Simulation summary

## O-deficient, Pr-doped monoclinic ZrO<sub>2</sub> (P21/c), 12.5% of cation sites holding Pr and 3.12% of O sites empty for charge neutrality, stress-free, Zr<sub>28</sub>Pr<sub>4</sub>O<sub>62</sub> SQS supercell, one configuration
GGA-PBEsol results
remark: not checked against measurements
shortest edge of the pseudocubic cell: 5.196 Å
middle edge of the pseudocubic cell: 5.253 Å
longest edge of the pseudocubic cell: 5.340 Å

## polar orthorhombic (Pca21) HfO2 with Er on 6.25% of the cation sites and compensating vacancies on 1.56% of the O sites, clamped to the polar phase's (111) plane at -2% biaxial strain, in its own lowest orientation, one quasi-random Hf30Er2O63 cell
r²SCAN results
remark: not checked against measurements
shortest edge of the pseudocubic cell: 5.022 Å
middle edge of the pseudocubic cell: 5.055 Å
longest edge of the pseudocubic cell: 5.210 Å

## tetragonal Hf<sub>0.5</sub>Zr<sub>0.5</sub>O<sub>2</sub> (P42/nmc) doped with nitrogen on 3.12% of the anion sites, charge-balanced by oxygen vacancies on 1.56% of the O sites, coherent with the (111) plane of the polar phase at +2% biaxial strain, in its own most stable orientation, one SQS supercell (Hf<sub>16</sub>Zr<sub>16</sub>O<sub>61</sub>N<sub>2</sub>)
DFT-LDA results
remark: not checked against measurements; the tetragonal cell is distorted, and is tetragonal only on average
shortest edge of the pseudocubic cell: 5.057 Å
middle edge of the pseudocubic cell: 5.073 Å
longest edge of the pseudocubic cell: 5.136 Å

## La-doped antipolar orthorhombic Pbca ZrO<sub>2</sub> with 6.25% La on the cation sites and 1.56% charge-compensating O vacancies on the O sites, coherent with the (111) plane of the polar phase at -1% biaxial strain, in its own most stable orientation, one SQS supercell (Zr<sub>30</sub>La<sub>2</sub>O<sub>63</sub>)
r2SCAN+rVV10 results
remark: not checked against measurements
shortest edge of the pseudocubic cell: 5.044 Å
middle edge of the pseudocubic cell: 5.105 Å
longest edge of the pseudocubic cell: 5.272 Å

## Al-doped antipolar orthorhombic Pbca ZrO<sub>2</sub> with 12.5% Al on the cation sites and 3.12% charge-compensating O vacancies on the O sites, coherent with the (111) plane of the polar phase at -2% biaxial strain, in its own most stable orientation, one SQS supercell (Zr<sub>28</sub>Al<sub>4</sub>O<sub>62</sub>)
r2SCAN+rVV10 results
remark: not checked against measurements
shortest edge of the pseudocubic cell: 4.981 Å
middle edge of the pseudocubic cell: 5.030 Å
longest edge of the pseudocubic cell: 5.157 Å

## monoclinic (P21/c) ZrO2 with Al on 3.12% of the cation sites and Cl on 1.56% of the anion sites, stress-free, one quasi-random Zr31AlO63Cl cell
DFT-LDA results
remark: not checked against measurements
shortest edge of the pseudocubic cell: 5.093 Å
middle edge of the pseudocubic cell: 5.174 Å
longest edge of the pseudocubic cell: 5.261 Å

## P42/nmc tetragonal Hf<sub>0.5</sub>Zr<sub>0.5</sub>O<sub>2</sub>:(La,H), La on 6.25% of cation sites, H on 3.12% of anion sites, stress-free, Hf<sub>15</sub>Zr<sub>15</sub>La<sub>2</sub>O<sub>62</sub>H<sub>2</sub> SQS supercell, one configuration
DFT-LDA results
remark: not checked against measurements
shortest edge of the pseudocubic cell: 5.043 Å
middle edge of the pseudocubic cell: 5.071 Å
longest edge of the pseudocubic cell: 5.123 Å

## Ce-doped antipolar orthorhombic Pbca Hf<sub>0.5</sub>Zr<sub>0.5</sub>O<sub>2</sub> with 6.25% of the cation sites occupied by Ce, coherent with the (001) plane of the polar phase at +3% biaxial strain, in its own most stable orientation, one SQS supercell (Hf<sub>15</sub>Zr<sub>15</sub>Ce<sub>2</sub>O<sub>64</sub>)
r2SCAN+rVV10 results
remark: not checked against measurements
shortest edge of the pseudocubic cell: 4.917 Å
middle edge of the pseudocubic cell: 5.219 Å
longest edge of the pseudocubic cell: 5.428 Å

## polar orthorhombic (Pca21) ZrO2 with In on 6.25% of the cation sites and compensating vacancies on 1.56% of the O sites, clamped to the polar phase's (111) plane at -2% biaxial strain, in its own lowest orientation, one quasi-random Zr30In2O63 cell
DFT-LDA results
remark: not checked against measurements
shortest edge of the pseudocubic cell: 4.998 Å
middle edge of the pseudocubic cell: 5.013 Å
longest edge of the pseudocubic cell: 5.175 Å

## antipolar orthorhombic (Pbca) Hf0.5Zr0.5O2 with Sc on 12.5% of the cation sites and compensating vacancies on 3.12% of the O sites, clamped to the polar phase's (001) plane at +2% biaxial strain, in its own lowest orientation, one quasi-random Hf14Zr14Sc4O62 cell
DFT-LDA results
remark: not checked against measurements
shortest edge of the pseudocubic cell: 4.913 Å
middle edge of the pseudocubic cell: 5.106 Å
longest edge of the pseudocubic cell: 5.245 Å

## tetragonal P42/nmc HfO<sub>2</sub> with Ba and Ta substituting 6.25% and 12.5% of the cations, respectively, stress-free, Hf<sub>26</sub>Ta<sub>4</sub>Ba<sub>2</sub>O<sub>64</sub> SQS supercell, one configuration
GGA-PBEsol results
remark: not checked against measurements; the tetragonal cell is distorted, and is tetragonal only on average
shortest edge of the pseudocubic cell: 5.106 Å
middle edge of the pseudocubic cell: 5.139 Å
longest edge of the pseudocubic cell: 5.199 Å

## (Ba, W) co-doped monoclinic HfO<sub>2</sub> (P21/c) with 6.25% Ba and 6.25% W on the cation sites, stress-free, Hf<sub>28</sub>Ba<sub>2</sub>W<sub>2</sub>O<sub>64</sub> SQS supercell, one configuration
r²SCAN results
remark: not checked against measurements
shortest edge of the pseudocubic cell: 5.160 Å
middle edge of the pseudocubic cell: 5.195 Å
longest edge of the pseudocubic cell: 5.424 Å